Computed values

1. LaTaN2O [Fmmm], relaxed from Fmmm: GGA-PBEsol onset of strong absorption (10 per μm) 1.485 eV, reflectance at 589 nm 33.45 %, refractive index at 589 nm 3.488, extinction coefficient at 589 nm 0.907, refractive index at 193 nm 2.417, extinction coefficient at 193 nm 1.255
2. MgCd2HgS4 [I-42m], under uniaxial strain of +1.6% in the [100] direction: PBE0-1/3 onset of strong absorption (10 per μm) 4.094 eV, reflectance at 589 nm 14.21 %, refractive index at 589 nm 2.210, extinction coefficient at 589 nm 0.000, refractive index at 193 nm 2.358, extinction coefficient at 193 nm 0.686